| crystal | space group | functional | remark | spin polarisation near the Fermi level [%] |
|---|---|---|---|---|
| vanadium telluride (VTe5) | #63 | DFT-PBEsol | doubtful | 51.15 |